Formula, Case, Method, Remark, Segregation energy from the film's middle (negative if favorable) [eV per Lu]
unsupported (001) nanosheet comprising 6 cationic layers of orthorhombic Pca21-ZrO2, "polar c axis, 1×2 cell, 2 OH⁻ on the P+ face and 2 H⁺ on the P− face, 2 Lu_Zr + 1 V_O per 53 Å² cell, Lu in the outermost cation layer of the P− face", PBEsol on r²SCAN+rVV10 geometries, the same calculation in r2SCAN+rVV10 missed its lab check; the doped film is only metastable with the dopants in the middle; includes a rearrangement of a face with the dopants in the middle, -0.101